According to PET-OMAD-S (machine-learned potential), tetragonal ZrOSe (P4/nmm) has a bulk modulus B_0 of 155 GPa.